Computed values

Formula	Space group	Case	Theory	Remark	Result
transition state of the gas-phase protolysis TaH3Cp2 + CH3CH2OH → TaH3(CH3CH2O)Cp + CpH	-	singlet reaction channel	ωB97X-D3(BJ)	-	distance between the Ta and C atoms of the bond being broken 2.71 Å; Ta-C Mayer bond order (breaking bond) 0.56; distance between the H and O atoms of the bond being broken 1.30 Å; H-O Mayer bond order (breaking bond) 0.33; d(Ta–O) of the forming bond 2.01 Å; Mayer bond order (MBO) of the Ta–O bond being formed 0.73
alpha-Al2O3	R-3c	S on O's site, charge 0, C2 symmetry	r2SCAN meta-GGA	-	⟨d(S–Al)⟩ over 2 Al neighbors of the defect S 2.090 Å; net spin magnetic moment 0 μB
monoclinic HfO2	#14	Zr_Hf-Y_Hf associate, charge +1, spin 1, about C1 symmetry, nucleus: Hf with 7 O at 2.06 to 2.18 Å, 2.17 Å from the atom with the most spin	DD-PBE0 on HSE06 geometries	the isotropic part lacks core polarization	¹⁷⁷Hf isotropic hyperfine parameter a_iso -8.65 MHz; ¹⁷⁷Hf anisotropic hyperfine parameter b (A∥ = a + 2b) -0.32 MHz
bixbyite In2O3	#206	W_In-Mg_In associate, charge +2, on the In site with 6 O at 2.18 Å and the In site with 6 O at 2.13 to 2.23 Å, atom: O with 1 W at 1.85 Å and 2 In at 2.29 to 2.42 Å, 1.9 Å from the defect	HSE06 ΔSCF on r²SCAN geometries	such values missed their lab check	O 1s binding energy shift with respect to the pristine bulk 1.64 eV
β-Si3N4(10-10) with 4.5 NH2 and 4.5 NH per nm²	-	gain peak (mostly the bend of NH bonded to two Si) in the infrared difference spectrum (after less before, reacting groups only, field normal to the surface, 20 cm-1 line width) of the step N-H* + HfCl4 → N-HfCl3* + HCl, 1.3 nm² cell	r²SCAN+rVV10	such values missed their lab check in r2SCAN+rVV10; the product may have lower forms	harmonic frequency ω 1146 cm⁻¹
heterostructure of SiO2 on 4H-SiC with (1-100) substrate orientation	-	Si atom (bonded to 4 O at 1.59 to 1.65 Å; 3.3 Å from the defect's centre; 2.0 Å into the amorphous SiO2 from the interface) at a Si dangling bond (backed by three C) (charge 0; spin moment 1 μB; 0.4 Å into the 4H-SiC from the interface) in a stack	PBEsol ΔSCF on HSE06 geometries	atoms' shifts narrowly missed their lab check; one small model of the interface; the frozen core made Si's shifts 12% too large in test molecules	initial-state part of the defect-induced Si 2p BE shift (same atom, with vs. without the defect) 0.01 eV; final-state (screening) contribution to the Si 2p binding energy shift relative to the same atom in the defect-free structure -0.04 eV
scission of the Si-N bond of SiF3-NHSiF3 (a Si3N4 model cluster) by OH⁻ in aqueous solution	-	3 added explicit waters, c(etchant) = 1 mol/L, along the associative path	r²SCAN-D4/SMD//B3LYP-D4	this method missed its lab check	ΔG(separated reactants → reactant complex) at 25 °C -35.7 kJ mol⁻¹; relative Gibbs free energy of TS1 (Si-O bond forming and 2 H transfers, 25 °C, separated reactants set to zero) -6.5 kJ mol⁻¹; ΔG for forming the first intermediate, an adduct, from the separate reactants at 25 °C -99.0 kJ mol⁻¹; relative Gibbs energy of the adduct INT2 (25 °C, separated reactants as zero) -60.6 kJ mol⁻¹; ΔG(separated reactants → TS3, 25 °C) for Si–N cleavage coupled with 2 H transfers -27.5 kJ mol⁻¹; Gibbs free energy of the product complex relative to the separated reactants at 25 °C -112.2 kJ mol⁻¹
ZrSi2	Cmcm	dissolved Be, rich limits set by the pure elements or spontaneous vacancies, ignoring other compounds	RPBE on r²SCAN geometries	not checked against measurements	activation energy for interstitial diffusion at equilibrium under Zr-rich conditions, referenced to the most stable site 3.83 eV; activation energy for interstitial diffusion at equilibrium under Si-rich conditions, referenced to the most stable site 3.00 eV
thermal-mode ALD of TiN, step 1 Ti(CH3)Cl3, step 2 N2H4, on the TiN(100) growth surface with both N and Ti in the terminating layer	-	doses: 10 Pa for 2 s then 100 Pa for 10 s, with 5 s purges	a mean-field microkinetic model on optB88-vdW//rev-vdW-DF2 (worse than guessing on published processes)	this model missed its lab check; the model lacks some of a nitride's states, so a lack of growth may be false; growth from the precursor alone may be false; the model has no sink for the precursor's carbon, so any that stays limits growth; no growth of TiN; that may be false, as this functional puts deposition too far uphill	net number of N atoms deposited per unit area per cycle at 100 °C 0.00 atoms/nm²; net number of Ti atoms deposited per unit area per cycle at 100 °C 0.00 atoms/nm²; net number of N atoms deposited per unit area per cycle at 200 °C 0.00 atoms/nm²; net number of Ti atoms deposited per unit area per cycle at 200 °C 0.00 atoms/nm²; net number of N atoms deposited per unit area per cycle at 300 °C 0.00 atoms/nm²; net number of Ti atoms deposited per unit area per cycle at 300 °C 0.00 atoms/nm²
amorphous TiO2	-	one N2 molecule	r²SCAN on r²SCAN+rVV10 geometries	not checked against measurements; a learned potential made the glass	E_sol (most stable site, vs. free gas, < 0 if bound, median of 5 cells) 1.43 eV
reaction Ru(Me-amd)2(CO)2* → Ru(CH3NC(CH3)NCH2)(Me-amd)(CO)2* + H* on Ru(0001) precovered with 5.0 CH3 per nm²	-	1.59 nm² cell, Me-amd: N,N'-dimethylacetamidinate	harmonic transition-state theory on RPBE//rev-vdW-DF2	may be too fast, as any rise to the separated fragments isn't counted; the reactant is unbound in this method, so this means little	log10 of the forward rate constant in s⁻¹ at 200 °C 9.3; log10 of the forward rate constant in s⁻¹ at 300 °C 10.1; log10 of the forward rate constant in s⁻¹ at 400 °C 10.6
α-cristobalite SiO2(101) surface with 4.9 single silanol groups/nm²	-	reaction O-Zr(NMe2)3* + N2H4 → O-Zr(NMe2)2(NHNH2)* + HNMe2 (co-reactant's ligand exchange; following O-H* + Zr(NMe2)4 → O-Zr(NMe2)3* + HNMe2; the grafted Zr is bonded to one O and one OH of the surface), lateral cell size 1.63 nm²	HSE06-D3(BJ)//r²SCAN+rVV10	r2SCAN+rVV10 missed its lab check on barriers; a barrierless path may exist; other bonds change too; the starting surface has a lower form	E_a,rev (from adsorbed products) 0.85 eV
a-In-Zn-O (cation ratio In:Zn = 1:5)	-	O atom (neighbours Zn at 1.95 Å (which has 4 O), Zn at 2.03 Å (4 O), Zn at 2.16 Å (4 O), In at 2.25 Å (6 O)), no defects, quench #3, broadening = 1 eV, energy calibrated to expt. ZnO peak	LAK with a full core hole on r²SCAN geometries	such values missed their lab check; a learned potential made the glass	E_onset (O K-edge, σ = 0.25 Mb) 531.61 eV; O K-edge XAS centroid (528–548 eV) 537.90 eV; position of the 1st of 3 absorption peaks at the O K edge 533.5 eV; O K-edge absorption peak energy (2nd of 3 peaks) 536.6 eV; energy of the 3rd of 3 peaks in the O K-edge XAS spectrum 543.0 eV
wurtzite AlN	#186	Ag_Al defect, charge +1, spin 3/2, about C3v symmetry, nucleus: Al with 4 N at 1.87 to 1.89 Å, 3.17 Å from the atom with the most spin, mean of 6 alike	r²SCAN on HSE06 geometries	the isotropic part lacks core polarization	²⁷Al isotropic hyperfine coupling constant -5.17 MHz; b(²⁷Al) = (A_∥ − A_iso)/2 0.43 MHz
h-BN	-	B_N-Al_B associate, lattice parameters fixed at measured values, defect charge -1, total spin 1/2, approximate point group Cs	r²SCAN on HSE06 geometries	-	net spin magnetization summed over all Al sites 0.12 electrons; net spin magnetization summed over all B sites 0.67 electrons; net spin magnetization summed over all N sites 0.20 electrons
cubic diamond (C)	-	B_C-Al_C associate, charge -1, spin 1/2, about C3v symmetry, nucleus: Al with 3 C at 1.78 Å and 1 B at 1.86 Å, part of the defect, 1.86 Å from the atom with the most spin	HSE06 hybrid DFT	the isotropic part lacks core polarization	smallest-magnitude principal value of the ²⁷Al hyperfine tensor 133 MHz; ²⁷Al principal hyperfine constant A_ii (middle in magnitude) 133 MHz; principal ²⁷Al hyperfine coupling of largest magnitude 283 MHz